DFT results

r2SCAN on r2SCAN+rVV10 geometries predicts that a C atom (bonded to H, 2 C and Ir; C-C 1.43 to 1.51 Å, C-Ir 2.18 Å; one of 4 alike) of intact adsorbed (1,3-cyclohexadiene)(methylcyclopentadienyl)iridium on Ir(111)-(2×2) with 0.25 ML of O in fcc sites (surface concentration Γ = 0.98 nm⁻²) (remark: partly dissociated, with a bond stretched by over 18%; a bond of the surface opens) has a Bader charge of C (ground state) of -0.10 e, a Bader charge of C (with the core hole, counting its charge) of -1.13 e, an adsorbate's gain of Bader electrons with the core hole (which overstates the charge transfer) of 0.82 and a range of the initial-state C 1s shifts over the like atoms (highest less lowest) of 0.33 eV.
transition-state theory on r2SCAN+rVV10 predicts that the reaction PCl3(g) → PCl2* + Cl* (dissociative adsorption) at neighbouring atoms of two dimers in one row (bare Si and bare Si) on Si(001)-(2×1):H surface, apart from the reacting sites (lateral cell area of 2.36 nm²) (remark: this method missed its lab check on barriers) has a log10 of the rate constant of crossing the barrier in s⁻¹ (from the adsorbed state, 400 °C) of 11.7, a log10 of the rate constant of crossing the barrier in s⁻¹ (from the adsorbed state, 600 °C) of 11.9, a log10 of the rate constant of crossing the barrier in s⁻¹ (from the adsorbed state, 800 °C) of 12.0 and a log10 of the rate constant of crossing the barrier in s⁻¹ (from the adsorbed state, 1000 °C) of 12.1.